{"formula": "Mg_Si at the CoSi2(111) (Si-terminated)/TaN(0001) (WC-type, N-terminated) coincidence interface", "case": "Si replaced by a solute atom 0.5 Å from the interface, coverage one solute per 0.86 nm², 7 and 12 surface cells matched, relative rotation 10.9°, TaN strained -2.2% and -2.2%", "xc": "DFT-r2SCAN", "remark": "not checked against measurements; an idealized interface, with no sites tried inside the TaN; a lower structure may exist; the clean interface may be only metastable", "segregation energy relative to a substitutional site in bulk CoSi2 (negative = favorable segregation) [eV]": -1.23}